Calculated properties

## pristine Ru(0001), reaction Hf(OtBu)4 → Hf(OtBu)3* + OtBu* (Hf(OtBu)4 = tetrakis(tert-butoxo)hafnium) at a full inhibitor layer of butylphosphonic acid (bound by BuPO3H2 → PC4H10O3* + ½ H2; 5.7 per nm²), less one molecule per cell,, 1.57 nm² cell, gas at 10 Pa
transition-state theory on optB88-vdW//r²SCAN+rVV10 results
remark: not checked against measurements; a surface atom is drawn up, over an unknown barrier; from a constrained structure, not a true saddle; the final products' energy is unknown; the reference layer relaxed to a lower form; with estimated vibrations
log10 of the net rate per site in s⁻¹ at 150 °C, for this reaction in the absence of competing ones: -83.1
log10 of the net rate per site in s⁻¹ at 250 °C, for this reaction in the absence of competing ones: -68.3
log10 of the net rate per site in s⁻¹ at 350 °C, for this reaction in the absence of competing ones: -58.1

## amorphous In-Zn oxide (In:Zn = 5:1), Zn atom (bonded to 5 O; 2.89 Å from the defect) at interstitial H (charge +1; as a hydroxyl; nearest metals In at 2.4 Å, Zn at 2.5 Å, In at 2.6 Å, Zn at 2.9 Å and In at 3.2 Å)
r2SCAN results
remark: such values missed their lab check; a learned potential made the glass
C_Q(⁶⁷Zn): 16.4 MHz
quadrupolar asymmetry parameter η_Q: 0.22

## TiCl2* dissociation to TiCl* and Cl* on C54-phase TiSi2(131) with mixed Si/Ti termination (indexed with a < b < c)
rev-vdW-DF2 results
remark: the saddle has no imaginary mode on a rigid slab
breaking Ti-Cl bond distance at the TS: 3.40 angstrom
net charge on the adsorbate at the saddle point (Bader partitioning): -0.21 e
zero-point energy correction to the forward activation energy: -0.02 eV

## non-crystalline Al2O3 with an areal fluorine density of 7.2 atoms nm⁻², aniline adsorbed, 1.11 nm² cell, gas at 10 Pa
transition-state theory on HSE06-D3(BJ)//r²SCAN+rVV10 results
remark: not checked against measurements; includes a rearrangement of the surface; one patch of a glass that a learned potential made; the slab has a lower form
common logarithm of the fraction of sites occupied by the intact molecule at equilibrium at 250 °C, disregarding reactions: 0.0

## interstitially incorporated Li in amorphous TaN, relaxed from the largest voids, mean over sites
r2SCAN results
remark: a learned potential made the glass
atoms-in-molecules (AIM) charge on Li at the saddle of the easiest diffusion jump: 0.85 e
Li Bader volume in the transition state for the lowest-barrier migration hop: 2.9 Å^3
on-site magnetic moment of lithium at the saddle point of the lowest-activation-energy hop: 0.0 Bohr magnetons
distance from Li to its nearest atom at the easiest hop's saddle: 1.88 angstrom

## formation of Mo(acac)* and CH3C(O)CHC(CH2)O* from the adsorbed acetylacetonato complex Mo(CH3C(O)CHC(CH2)O)(acac) on Mo(321), acac: acetylacetonate
harmonic transition-state theory on optB88-vdW//rev-vdW-DF2 results
remark: the same calculation in rev-vdW-DF2 missed its lab check on barriers; the barrier may be too low, as DFT didn't follow the whole path
log10 k_fwd (s⁻¹) at 200 °C: -4.0
log10 k_fwd (s⁻¹) at 300 °C: -0.9
log10 k_fwd (s⁻¹) at 400 °C: 1.3
log10 k_b (s⁻¹ per site, unit coverages) at 300 °C: -6.3

## transfer of an acetylacetonate ligand from Ir(acac)(CO)2* to the Ir(111) surface, leaving Ir(CO)2*, acac: acetylacetonate
optB88-vdW//rev-vdW-DF2 results
remark: the same calculation in rev-vdW-DF2 missed its lab check; a much lower path may exist; DFT didn't follow the whole path
forward barrier E_a,fwd, referenced to the adsorbed reactant: 1.21 eV
apparent activation energy relative to the gas-phase reactant: -1.79 eV

## the reaction Al(CH3CH(CH2)CH3)2* + ScCp2Cl* → Al(CH3CH(CH2)CH3)2Cl* + ScCp2* on Al/Sc-terminated Al3Sc(111)
harmonic transition-state theory on RPBE//rev-vdW-DF2 results
log10 of the forward rate coefficient in s⁻¹ per surface site at 200 °C, for unit coverages of the reactants: 2.2
log10 of the forward rate coefficient in s⁻¹ per surface site at 300 °C, for unit coverages of the reactants: 4.0
log10 of the forward rate coefficient in s⁻¹ per surface site at 400 °C, for unit coverages of the reactants: 5.3
log10 k_b (s⁻¹ per site, unit coverages) at 300 °C: 9.7

## Ti(CH3)2Cp adsorbed on Si-terminated TiSi(210) (axes b < c < a)
optB88-vdW//rev-vdW-DF2 results
remark: the same calculation in rev-vdW-DF2 missed its lab check
energy of formation from Ti(s), CH4(g) and H2(g): 4.49 eV

## vitreous TiO2, reaction Ti-O + H2O → Ti-OH + H-O of one molecule with one Ti-O bond, at one 1.92 Å bond picked as typical, with the attacked Ti bonded to 6 O, and the leaving O to 3 Ti at angles of 97° and 155° to the bond, with the molecule beside it, before it reacts
r²SCAN+rVV10 results
remark: a learned potential made the glass; other bonds change too
QTAIM charge of the attacked Ti center: 2.33 e
Bader effective charge of the departing O atom: -1.16 e
QTAIM charge of the molecule's O atom: -1.30 e
q_Bader(transferred H): 0.65 e

## a-In-Zn-O (cation ratio In:Zn = 1:3), Zn atom (bonded to 4 O; 2.08 Å from the defect) at an O vacancy holding one H (charge -1; as H on metal; the missing O was bonded to 1 In and 3 Zn; nearest metals Zn at 1.5 Å, Zn at 2.0 Å, Zn at 2.1 Å, In at 2.1 Å and In at 3.5 Å)
HSE06 on r²SCAN geometries results
remark: such values missed their lab check; a learned potential made the glass; it may ionize in a larger cell; metals trap two of the electrons, and in HSE06 such forms are almost never as stable as charge +1; the sign means little, as η is near 1
C_Q(⁶⁷Zn): -30.9 MHz

## tetragonal ZrO2 (P42/nmc) whose cation sites are 6.25% Y and 3.12% Ti and whose O sites are 1.56% vacant for charge compensation, stress-free, one quasi-random Zr29Y2TiO63 cell
HSE06 on r²SCAN+rVV10 geometries results
remark: not checked against measurements
highest occupied state relative to that of the ferroelectric Pca2_1 phase (anion alignment): -0.15 eV
CBO with respect to the polar Pca21 phase, aligned at the anions: 0.79 eV

## α-quartz SiO2 (space group P3221), N on O's site next to P on Si's site, charge +1, spin 1/2, about C1 symmetry, nucleus: O with 1 P at 1.53 Å and 1 Si at 1.67 Å, 2.52 Å from the atom with the most spin
HSE06 results
p contribution to the site's PAW-sphere spin magnetisation: 0.034 electrons

## an antiparallel bilayer of PtS2 on HfS2 in AbC CbA stacking, sites lettered from the bottom, anions in capitals, strained to a common lattice
rev-vdW-DF2 results
remark: not checked against measurements
potential step (top vacuum minus bottom vacuum): 118.9 mV

## adlayer of tmeda on Si-terminated NiSi2(111), 1.54 nm² cell, tmeda: tetramethylethylenediamine
optB88-vdW//rev-vdW-DF2 results
remark: not checked against measurements; lies above a mixture of thinner and denser layers in rev-vdW-DF2
average chemisorption or physisorption energy per adsorbate at 2.0 per nm², negative if bound: -1.33 eV

## In-Ga-Zn oxide (amorphous, 1:1:4 metal atomic ratio), O atom (of a hydroxyl; neighbours Ga at 1.89 Å (which has 4 O), Zn at 2.05 Å (3 O), Zn at 2.26 Å (5 O); H at 0.976 Å; 0.98 Å from the defect) at interstitial H (charge -1; as a hydroxyl; nearest metals Zn at 2.4 Å, Zn at 2.5 Å, Ga at 2.5 Å, Ga at 2.8 Å and In at 3.2 Å)
LAK ΔSCF on r²SCAN geometries results
remark: a learned potential made the glass; it may ionize in a larger cell; metals trap two of the electrons, and in HSE06 such forms are almost never as stable as charge +1; includes a lasting rearrangement of the glass; without the cell's charged background, about 0.2 eV higher per unit of positive charge
O 1s BE shift vs. mean O BE of the defect-free film: 1.59 eV

## gaseous NiFCl, name: chlorofluoronickel
ωB97M-V//ωB97X-D3(BJ) results
remark: not checked against measurements
vertical IE: 11.77 eV
vertical first electron affinity: 2.49 eV
adiabatic electron affinity: 2.59 eV
anion VDE: 2.75 eV

## aq. Br2 oxidation of InCl2(H2O)-AsH2 (In-As bond, InAs cluster model), 3 further explicit waters, etchant at 1 mol/L, an alternative to the lowest path found, multistep oxidation
LC-ωPBE-D3(BJ)/SMD//B3LYP-D4 results
remark: this method missed its lab check; rough, as a constrained structure stands in for a saddle; the vibrations don't confirm a saddle; the metal has fewer neighbors than in many solids, so may react far more easily than its film; the metal may hold too few waters; ωB97M-V's barriers on metals are below measured ones
Gibbs free energy of activation ΔG‡ at 25 °C for the greatest climb from the reactants or any previously reached minimum: 20.6 kJ/mol

## Si(100)(2×1) with 0.5 ML OH and 0.5 ML H paired on each dimer, with OH confined to one side of the row, Ga atom (bonded to 3 C, and to O of the surface) of intact adsorbed GaMe3, coverage 0.85 per nm²
r²SCAN ΔSCF on r²SCAN+rVV10 geometries results
remark: not checked against measurements
XPS shift ΔE_B of Ga 2p3/2 relative to Ga with 3 C neighbours in trimethylgallium vapour: -2.27 eV
initial-state part of the Ga 2p3/2 shift (relative to Ga bonded to 3 C in gaseous GaMe3): -0.86 eV
final-state (screening) part of the Ga 2p3/2 shift (relative to Ga bonded to 3 C in gaseous GaMe3): -1.41 eV

## V_O with added F near the a-Al2O3/a-InGaZnO4 interface, 2.4 Å into the amorphous InGaZnO4 from interface 1
r2SCAN results
remark: one site in one model; a nearby site is lower; a lower state of another sort isn't counted; a lower structure may be missing; includes a wider rearrangement of the stack; not checked against measurements
binding energy (positive if bound) relative to interstitial F 6.3 Å into the amorphous InGaZnO4, Fermi level at the CBM of amorphous InGaZnO4: 1.96 eV

## crystalline silicon (Fd-3m) with 9.2×10²⁰ cm⁻³ of arsenic impurities occupying 1.85% of the lattice sites, periodic array of neutral dopants, at the undoped r2SCAN lattice, no spin-orbit coupling
TASK on r²SCAN geometries results
remark: the same calculation in HSE06 missed its lab check
calculated E_g(doped) − E_g(undoped), taken between host-like band edges: -0.020 eV

## wurtzite AlN with La on 25% of the cation sites, stress-free, one quasi-random Al36La12N48 cell
PBEsol results
static k value perpendicular to the c-axis at fixed strain: 14.10
static dielectric constant along c at fixed strain: 16.30

## In-Ga-Zn oxide (amorphous, 10:1:1 metal atomic ratio), hydroxyl's H at interstitial H (charge +1)
LAK on r²SCAN geometries results
remark: such values missed their lab check, which had only other elements; a learned potential made the glass; some sites aren't minima in HSE06; some sites include a lasting rearrangement of the glass
size of the quadrupole coupling C_Q of ²H (mean over the 7 sites where its O is bonded to 3 In): 0.226 MHz

## amorphous-phase Ga2O3, O atom (neighbours Ga at 1.82 Å (which has 4 O), Ga at 1.92 Å (5 O), Ga at 1.93 Å (6 O); 2.81 Å from the defect) at an O vacancy (charge +1; the missing O was bonded to 3 Ga; nearest metals Ga at 1.9 Å, Ga at 2.0 Å, Ga at 2.2 Å, Ga at 3.1 Å and Ga at 3.3 Å)
r2SCAN results
remark: a learned potential made the glass; this form is never the stable one in HSE06
atomic s spin population ρ_s in the PAW sphere: 0.005 electrons
p spin population ρ_p inside the atom's PAW sphere: 0.042 electrons